Simulation summary

Task: estimate the rev-vdW-DF2//r2SCAN+rVV10 result for the etch step (*O)SiF3 + HF(g) + HF(g) → *OH + HF(g) + SiF4(g) (HF breaking the last Si-O back bond, with a second HF as the proton's relay; once the site has reacted with 2 HF) on α-cristobalite SiO2(101) with 4.9 × 10¹⁴ NH2 cm⁻² (1.63 nm² cell) (remark: r2SCAN+rVV10 missed its lab check on barriers; a higher saddle may lie on the way; a lower path may exist; a proton is already shared or passed in the adsorbed state; other bonds change too; the surface is metastable, as it has a lower form).
Answer: activation energy E_a with respect to the adsorbed reactant state 1.87 eV

Task: estimate the rev-vdW-DF2//r2SCAN+rVV10 result for the reaction S-H* + WF6 → S-WF5* + HF (first ligand exchange) on Ge(100)-2×1 covered by SH and H (one each per dimer), same-side SH arrangement along the dimer row (1.28 nm² cell) (remark: r2SCAN+rVV10 missed its lab check on barriers).
Answer: energy barrier measured from the adsorbed state 0.98 eV, transition state energy with respect to the isolated reactants 0.74 eV, reverse barrier from the adsorbed products 0.46 eV and overall barrier height, largest energy difference between any state and a later, higher one, counting desorption 0.98 eV

Q: What does RPBE//r2SCAN+rVV10 give for the etch step (*Si)(*SiF)SiF2 + F2(g) → (*Si)SiF3 + *SiF2 (F2 breaking the Si-Si chain bond; once the site has reacted with 1 F2) on fluorine-terminated silicon (110) with one Si-F bond per top-layer atom (1.25 nm² cell) (remark: r2SCAN+rVV10 missed its lab check on barriers; a lower path may exist; for an etchant aimed at that atom, though a free one may go elsewhere)?
A: The activation energy E_a with respect to the adsorbed reactant state is 0.10 eV, the barrier height relative to the separated reactants is 0.18 eV and the effective barrier (largest energy rise from an earlier to a later state along the pathway) is 0.18 eV.

Task: estimate the r2SCAN+rVV10 result for the reaction Ni(CO)4 → Ni(CO)3* + CO (neutral ligand's displacement) on hydroxylated HfO2 (monoclinic) (-111), 2.3 terminal + 2.3 bridging OH/nm^2 (1.31 nm² cell) (remark: not checked against measurements).
Answer: energy barrier measured from the adsorbed state 1.10 eV, transition state energy with respect to the isolated reactants 0.29 eV, reverse barrier from the adsorbed products 0.63 eV and overall barrier height, largest energy difference between any state and a later, higher one, counting desorption 1.10 eV

Q: What does HSE06-D3(BJ)//r2SCAN+rVV10 give for the reaction GeCl4(g) → GeCl3* + Cl* (dissociative adsorption; GeCl3 goes to the Ge atom and Cl to the Sn atom) at the two atoms of one dimer (bare Ge and bare Sn) on otherwise H-saturated Ge(001)(2×1) (2.56 nm² cell) (remark: r2SCAN+rVV10 missed its lab check on barriers; the saddle covers only part of the step)?
A: The energy barrier measured from the adsorbed state is 0.59 eV and the transition state energy with respect to the isolated reactants is -0.06 eV.

Task: estimate the PBE0-D3(BJ) on r2SCAN+rVV10 geometries result for the reaction Zn-O + NH3 → Zn-NH2 + H-O of one molecule with one Zn-O bond in ZnSnO3 with an amorphous structure (at one 2.1 Å bond picked as typical, with the attacked Zn bonded to 6 O, and the leaving O to 3 Zn and 1 Sn at angles of 89°, 107° and 148° to the bond) (remark: barely checked against measurements; a learned potential made the glass; other bonds change too; probably about 0.2 eV too low, to judge by coupled cluster on molecules; the search is unsure in glasses with a metal; includes the molecule's move from another atom, where it may react more easily).
Answer: E_act with respect to the molecule's most favorable state next to the bond 0.57 eV

Task: estimate the rev-vdW-DF2//r2SCAN+rVV10 result for the reaction O-H* + TiI4 → O-TiI3* + HI (first ligand exchange) on hydroxylated anatase TiO2(001) with 4.7×10¹⁴ cm⁻² terminal OH groups (1.28 nm² cell) (remark: r2SCAN+rVV10 missed its lab check on barriers; a lower path may exist; the saddle may be that of another motion).
Answer: ΔE‡ (from an intermediate) 0.98 eV, transition state energy with respect to the isolated reactants -0.19 eV, reverse barrier relative to an intermediate state 1.09 eV and overall barrier height, largest energy difference between any state and a later, higher one, counting desorption 1.18 eV

Q: What does HSE06-D3(BJ)//r2SCAN+rVV10 give for the etch step (*N)2GeF2 + HF(g) + H2O(g) → (*N)GeF3···*NH + H2O(g) (HF adding across the Ge-N back bond, with H2O as the proton's relay; once the site has reacted with 1 HF; Ge in place of the reacting Si atom; the site also has a dative bond to *NH2) on β-Si3N4(0001) with 6.0 × 10¹⁴ NH2/cm² and 6.0 × 10¹⁴ NH/cm² (1.50 nm² cell) (remark: r2SCAN+rVV10 missed its lab check on barriers; a higher saddle may lie on the way)?
A: The activation energy E_a with respect to the adsorbed reactant state is 1.17 eV.

Task: estimate the rev-vdW-DF2//r2SCAN+rVV10 result for the etch step (*AsCl)(*Cl)GaCl2 → the surface without it + GaCl3(g) (GaCl3 leaving; once the site has reacted with 3 Cl2) on bare GaAs(110) (1.35 nm² cell) (remark: not checked against measurements; no saddle was found).
Answer: E_a 0.92 eV and overall activation barrier including desorption (largest uphill energy difference from any state to a later one) 0.92 eV

Q: What does HSE06-D3(BJ)//r2SCAN+rVV10 give for the reaction OH* + H* → H2O(g) (recombinative desorption) at an adatom and the nearest rest atom (N-H and Al-OH) on otherwise H-covered AlN(0001)-2×2 with N adatoms (1.00 nm² cell) (remark: r2SCAN+rVV10 missed its lab check on barriers; the saddle may be that of another motion)?
A: The E_a is 2.85 eV.

Task: estimate the rev-vdW-DF2//r2SCAN+rVV10 result for the reaction NH2* + H* → NH* + H2(g) (elimination from an adsorbed fragment; the group's H leaves with the other site's H, and its N atom bonds to that site) at two bonded surface atoms (In-NH2 and N-H) on otherwise clean InN(10-10) (1.61 nm² cell) (remark: not checked against measurements; a higher saddle may lie on the way; the surface rearranged as it relaxed).
Answer: E_a 3.75 eV and reverse barrier relative to an intermediate state 0.72 eV